Crystal	Symmetry	System	measured	Method	Remark	Result
spinel Al$_2$MgSe$_4$	-	-	-	PBEsol	-	volume 22.1 A^3/atom
orthorhombic intermetallic MgRuAl	#47	-	-	r2SCAN-L	-	formation energy from the elements -0.35 eV per atom
monoclinic Cd$_3$ClI$_2$P	#6	-	-	r²SCAN	-	volume 35.0 A^3/atom
PdPtTe2	Pmmm	-	-	HSE06	-	calculated bandgap 0.00 eV
trigonal AlGa$_5$N$_4$Sb$_2$	#156	-	-	PET-MAD-S 1.6 (machine-learned potential)	-	formation energy from the elements -0.39 eV per atom
trigonal BaIO$_6$Rh	#149	[11$\bar{2}$0]–[0001] shear strain: +4.5%	-	SCAN+rVV10	-	calculated bandgap 1.93 eV
monoclinic intermetallic Zr$_2$Co$_2$Ag	#12	-	-	PBEsol	doubtful: two programs disagree under PBEsol	net magnetization 0.06 μ_B/atom
monoclinic Hg$_2$Se$_3$TeZn$_2$	#5	-	-	PBEsol	-	highest Gamma-point phonon wavenumber of the calculated cell 214.1 cm^-1
3R-WS2	R3m	+1.2% uniaxial strain along [11-20]	-	rev-vdW-DF2	-	E(ε) − E(0) 1.630 meV atom⁻¹; tension-positive uniaxial stress 2.597 GPa
tetragonal ordered GaP$_{0.2}$As$_{0.8}$	#119	-	GaP0.2As0.8 (alloy, F-43m): band gap = 1.67 eV (polycrystal, 1e+17 carriers per cm³, 300 K, direct, electroreflectance)	evGW0@PBEsol	-	calculated bandgap 1.59 eV
rhombohedral rubidium indium oxide RbInO$_2$	#166	-	-	PBEsol	-	K$_0$ 95 GPa
orthorhombic mercuric fluoride (HgF$_2$)	#62	+2% [100] uniaxial strain	-	PET-OMAD-S+D3(BJ) (machine-learned potential)	without LO-TO splitting	ω$_{max}$(Γ) 378 cm^-1
SrMgSi	F-43m	-	-	r²SCAN	-	volume 28.6 A^3/atom
rhombohedral calcium indium lead chloride CaIn$_2$PbCl$_6$	#146	-	-	PET-MAD-S 1.6 (machine-learned potential)	-	formation energy from the elements -1.61 eV per atom
rhombohedral CaGeIn$_4$Se$_8$	#160	in the CaGeIn$_4$S$_8$ lattice	-	HSE06	doubtful: a control may not isolate what it is meant to, or may not be quite as described	calculated bandgap 0.28 eV
tetragonal intermetallic Zr$_2$AuZn	#139	-	-	PBEsol	-	min. optical phonon freq. at Γ (imag. as negative) 97.61 cm^-1; phonon contribution to the basal-plane electrical resistivity at 300 K 21.58 μΩ·cm; phonon-limited resistivity along the c axis at 300 K 34.74 μΩ·cm; total EPC strength λ 0.765; electron mean free path at 300 K 3.560 nm
tetragonal intermetallic Rh$_3$Al$_2$In	#123	-	-	PBEsol	-	product of resistivity and electron mean free path in the ab plane 17.88 10⁻¹⁶ Ω m²; product of resistivity and electron mean free path along the c direction 11.67 10⁻¹⁶ Ω m²; Poisson's ratio (Hill) 0.294; aggregate compressional wave velocity V$_P$ 5.854 km s⁻¹; polycrystalline shear wave velocity 3.161 km s⁻¹; elastic Debye temperature θ$_D$ 433.9 K
monoclinic In$_2$Li$_2$SSe$_4$Zn	#8	-	-	PBEsol	-	min. optical phonon freq. at Γ (imag. as negative) 35.50 cm^-1
tetragonal ordered Mg$_{0.5}$Zn$_{0.5}$O	#123	-1% [110] uniaxial strain	-	PBEsol+D3(BJ)	-	E(ε) − E(0) 0.962 meV atom⁻¹; tension-positive uniaxial stress -3.269 GPa
hexagonal AsBrTe	#186	-	-	HSE06+D3	-	volume 28.5 A^3/atom
cubic Ag$_3$AsSe$_4$	#215	-	-	r2SCAN+D3(BJ)	doubtful	density of states within about 0.2 eV of the Fermi energy 0.354 states/eV per atom
monoclinic Ba$_2$CdMgSe$_6$Zn$_2$	#12	-0.8% equibiaxial strain in (010)	-	r²SCAN	without LO-TO splitting	ω$_{max}$(Γ) 250 cm^-1
TaAu5	C2/m	at 3 GPa	-	EAM (force field)	doubtful: it relaxed to a cell whose proportions differ from the given one's by over 8%	min. optical phonon freq. at Γ (imag. as negative) 24.37 cm^-1
orthorhombic intermetallic LaAuZn$_2$Sn	#44	-	-	HSE06	-	calculated bandgap 0.00 eV